First-principles data

At the r2SCAN+rVV10 level, the reaction [C11H19O2]* + Mo(CO)6 → [C11H19O2]Mo(CO)5* + CO at a full inhibitor layer of 2,2,6,6-tetramethyl-3,5-heptanedione (enol) (bound by Hthd → C11H19O2* + ½ H2; 1.7 per nm²) on bare TiN(100) slab (1.78 nm² cell) (remark: not checked against measurements; from a constrained structure, not a true saddle) shows an ETS relative to the separated reactants of 1.68 eV. According to transition-state theory on rev-vdW-DF2//r2SCAN+rVV10, the reaction Ru(EtCp)2 → C14H17Ru* + H* (by C-H scission; Ru(EtCp)2 = bis(ethylcyclopentadienyl)ruthenium) at a full inhibitor layer of imidazole (bound by imidazole → C3H3N2* + ½ H2; 4.4 per nm²), less one molecule per cell, on pristine Ru(0001) (1.57 nm² cell, gas at 10 Pa) (remark: not checked against measurements; with estimated vibrations) has an Arrhenius parameter Ea for the rate constant from the adsorbed state at 250 °C of 0.36 eV, a log10 of the rate constant from the adsorbed state in s⁻¹ at 250 °C of 9.3 and a log10 of the probability of reaction per gas-surface collision at 250 °C of -2.6. According to r2SCAN+rVV10, MoCl5 adsorbed on a full inhibitor layer of octylphosphonic acid (bound by OctPO3H2 → PC8H18O3* + ½ H2; 5.4 per nm²), less one molecule per cell, on pristine W(110) (1.48 nm² cell) (remark: not checked against measurements; includes a rearrangement of the surface; the adsorbed precursor is ionized, so this holds only at about one per cell; the reference layer relaxed to a lower form) has a molecular adsorption energy (negative if bound) of -1.61 eV. According to transition-state theory on optB88-vdW//r2SCAN+rVV10, the reaction C2H3O2* + H2O → AcOH + OH* at a full inhibitor layer of acetic acid (bound by AcOH + OH* → C2H3O2* + H2O; 6.7 per nm²) on amorphous HfO2 with 6.7 OH per nm² (1.19 nm² cell, gas at 10 Pa) (remark: r2SCAN+rVV10 missed its lab check on layers' densities and losses; one patch of a glass that a learned potential made; with estimated vibrations) has an Ea for desorption of the gaseous product (Arrhenius, 250 °C) of 0.69 eV and a log10 of the rate coefficient for desorption of the gaseous product in s⁻¹ at 250 °C of 10.5.